First-principles data

crystal & space group & system & theory & remark & result & experimental value \\
\hline
MnPd2Al4 & R-3m & - & r²SCAN & doubtful & orbital magnetic moment μ_L of the most magnetic species 0.011 μB & - \\
C14H24N2NiO15P4 & C2/c & pressure: 2 GPa & mBEEF & - & total magnetic moment per atom 0.03 μB per atom & - \\
ZrFeSb & P63mc & - & r²SCAN & - & calculated band-gap energy 0.00 eV & - \\
LiY2Cu2 & P4/mbm & pressure: 2 GPa & HSE06 & - & calculated band-gap energy 0.00 eV & - \\
Sc2TeN & P4/mmm & - & GGA-PBEsol & - & formation energy -0.69 eV per atom & - \\
Nb2N & I41/amd & - & GGA-PBEsol & - & electronic DOS in a window of about ±0.2 eV centered on the Fermi energy 0.537 states/eV per atom & - \\
ZnGaNO & Pca21 & - & AK13 & - & calculated minimum direct band gap 2.281 eV & - \\
ZrTiFe2Ir2Ga2 & P-4m2 & - & PET-OMat-S (machine-learned potential) & without LO-TO splitting & top zone-centre optical mode 305 cm⁻¹ & - \\
SiC & P3m1 & +2% biaxial strain in the (11-20) plane, other dimensions held & HSE06 & - & CBM effective mass 0.35 m_e & unstrained SiC (alpha, wurtzite, P63mc): electron mass = 0.6 m_e (300 K) \\
CsMnFeCl6 & P-31c & - & GGA-PBEsol & not the ground state & electronic DOS in a window of about ±0.4 eV centered on the Fermi energy 0.697 states/eV per atom; degree of spin polarisation around E_F -17.42 %; largest on-site spin moment 4.159 μB; relative energy E_rel (reference: P312 ordering) -0.029 meV per atom & - \\
Ti2AlCN2 & I4mm & pressure: 8 GPa & r²SCAN & - & volume 9.1 A^3/atom & - \\
full-Heusler HfNi2Sn & - & - & HSE06 & - & electronic DOS in a window of about ±0.2 eV centered on the Fermi energy 0.335 states/eV per atom; avg. Fermi velocity v_F 5.466 10⁵ m/s; Hill shear modulus 62.38 GPa; polycrystalline Young's modulus (Hill) 166.4 GPa; C11 216.6 GPa; C12 142.1 GPa & - \\
LiLuNiPb & F-43m & - & EV93 & - & CBM effective mass 0.61 m_e & - \\
TiMoTaO6 & P-31c & - & TASK & - & largest on-site spin moment 2.575 μB & - \\
Ti3SbTe6 & R-3 & - & PET-OMat-S (machine-learned potential) & - & incompressibility 33 GPa & - \\
PuRu2 & P63/mmc & - & MACE-MPA-0 (machine-learned potential) & - & C44 19.23 GPa; Poisson's ratio from the Hill-averaged bulk and shear moduli 0.429 & - \\
CS2 & P42/mnm & pressure: 1.5 GPa & r2SCAN+D4 & - & calculated minimum direct band gap 2.814 eV & - \\
MgTi2O4 spinel & Fd-3m & -3.6% equibiaxial strain in (111) & GGA-PBEsol & - & electronic DOS in a window of about ±0.4 eV centered on the Fermi energy 0.571 states/eV per atom; strain-induced change in total energy 24.42 meV per atom; mean in-plane stress σ_∥ (positive = tensile) -9.900 GPa & - \\
HfZrMo4O16 & Pm & - & GGA-PBEsol & - & volume 17.9 A^3/atom & - \\
Nb2V3Fe & R-3m & -0.8% equibiaxial strain in (0001) & SevenNet-0 (machine-learned potential) & - & strain-induced change in total energy 1.211 meV per atom; mean in-plane stress σ_∥ (positive = tensile) -1.643 GPa & - \\
Ni6Al5Sn & Cmmm & - & MACE-MPA-0 (machine-learned potential) & - & Hill shear modulus 47.69 GPa; polycrystalline Young's modulus (Hill) 130.2 GPa; Poisson's ratio from the Hill-averaged bulk and shear moduli 0.365; speed of sound (longitudinal, polycrystalline) 5.812 km/s; shear sound speed (polycrystalline) 2.680 km/s; θ_D from the mean sound velocity 386.0 K & - \\
AgGaSe2 & P42/m & - & r²SCAN & - & median of the optical transition energies 5.891 eV & - \\
Fe6TlGe & P4/mmm & - & PET-OMat-S (machine-learned potential) & - & Hill shear modulus 53.03 GPa; polycrystalline Young's modulus (Hill) 138.6 GPa; C11 156.0 GPa; C12 93.41 GPa; C13 107.0 GPa; C33 149.9 GPa & - \\
CrCo7 & P4/mmm & +3% biaxial strain in the (001) plane & vdW-DF-cx & doubtful & electronic DOS in a window of about ±0.2 eV centered on the Fermi energy 1.229 states/eV per atom; degree of spin polarisation around E_F -55.35 %; largest on-site spin moment 1.670 μB & - \\
cubic perovskite BaSiO3 & - & - & rigid-ion Morse (force field) & - & incompressibility 199 GPa & - \\
TaPt2Pd & Pmmn & - & GGA-PBEsol & - & volume 15.2 A^3/atom & - \\
C2H7NS & Cc & - & RPA@r2SCAN & - & formation energy -0.16 eV per atom & - \\
NbAu & Pnma & - & GGA-PBEsol & - & volume 17.3 A^3/atom & - \\
TiGa2 & Cmmm & - & r²SCAN & - & volume 15.4 A^3/atom & - \\
Ga2Zr6SO & Fm-3m & - & SevenNet-0 (machine-learned potential) & - & formation energy -0.90 eV per atom & - \\
SiP2O6F2 & P-3 & - & DD-r2SCANH & - & calculated minimum direct band gap 11.57 eV & - \\
Sc2Ni3 & Cmce & - & r²SCAN & - & θ_D from the mean sound velocity 336.5 K & - \\